Simulation summary

We ran r2SCAN meta-GGA on PtSrTeO6 in P312 and found that its isochoric specific heat at 298 K is 0.327 J/(g K).

We ran r²SCAN+U on MgNi2O4 (magnesium nickel oxide) in I41/a and found that its isochoric specific heat at 298 K is 0.614 J/(g K).

When Dy3FeGaS7 (dysprosium iron gallium sulfide) in P63 is calculated with r2SCAN meta-GGA, the isochoric specific heat at 298 K is 0.327 J/(g K).

When CsPrZnTe3 (cesium praseodymium zinc telluride) in Cmcm is calculated with r²SCAN+rVV10, the isochoric specific heat at 298 K is 0.203 J/(g K).